Formula	Space group	Theory	Result
Ta2Nb3Mo	Cmmm	r²SCAN	bare Drude plasma energy 6.83 eV; lowest unscreened intraband plasma energy over electric-field directions 6.34 eV; lowest plasmon frequency 11.65 eV; plasmonic quality factor −ε1/ε2 at 633 nm 0.06; solar-weighted absorptance of an optically thick sample 32 %; luminous transmittance T_lum for a 10 nm thin film 21 %
Ru2TiAl	No. 123	r²SCAN	bare Drude plasma energy 5.14 eV; lowest unscreened intraband plasma energy over electric-field directions 4.55 eV; lowest plasmon frequency 19.10 eV; solar-weighted absorptance of an optically thick sample 47 %; luminous transmittance T_lum for a 10 nm thin film 18 %; hyperbolic bandwidth 0.00 eV
Ca2Pd6Ge	R-3m	r²SCAN	bare Drude plasma energy 3.63 eV; lowest unscreened intraband plasma energy over electric-field directions 3.46 eV; lowest plasmon frequency 8.70 eV; plasmonic quality factor −ε1/ε2 at 633 nm 0.08; solar-weighted absorptance of an optically thick sample 44 %; luminous transmittance T_lum for a 10 nm thin film 24 %
V5RhGe2	No. 115	r²SCAN	bare Drude plasma energy 3.50 eV; lowest unscreened intraband plasma energy over electric-field directions 3.41 eV; lowest plasmon frequency 20.52 eV; plasmonic quality factor −ε1/ε2 at 633 nm 0.17; solar-weighted absorptance of an optically thick sample 37 %; luminous transmittance T_lum for a 10 nm thin film 15 %